DFT results

Calculations on a free-standing HfO2 slab (parent phase: tetragonal P42/nmc, orientation: (100), cation layers: 8) (indexed on a 3.6 × 3.6 × 5.2 Å cell, with 1 × (O replaced by 2 F) on each face per 37 Å² cell) with r2SCAN+rVV10 (remark: not checked against measurements; it may have no barrier to the lower form; only metastable) yield an average cation Bader charge in cation layer 7 (counted from the surface with the higher vacuum level) of 2.68 e and an average cation Bader charge in cation layer 8 (counted from the surface with the higher vacuum level) of 2.65 e.
Calculations on a free-standing (101) film of 8 cation layers cut from polar orthorhombic (Pca21) Hf0.5Zr0.5O2 (polar axis c, Hf and Zr in alternate planes, at +1.5% biaxial strain, bare) with r2SCAN+rVV10 (remark: not checked against measurements; it may have no barrier to the lower form; only metastable) yield an average net cation charge from Bader analysis in cation layer 7, counted from the face with positive bound charge of 2.66 e and an average net cation charge from Bader analysis in cation layer 8, counted from the face with positive bound charge of 2.58 e.
Calculations on a freestanding (011)-oriented ZrO2 thin film 8 cation layers thick, cut from the ferroelectric orthorhombic Pca2_1 phase (polar axis c, with 2 H2O taken up on each face per 38 Å² cell) with r2SCAN+rVV10 (remark: not checked against measurements; it may have no barrier to the lower form; only metastable) yield an average net cation charge from Bader analysis in cation layer 7, counted from the face with positive bound charge of 2.67 e and an average net cation charge from Bader analysis in cation layer 8, counted from the face with positive bound charge of 2.68 e.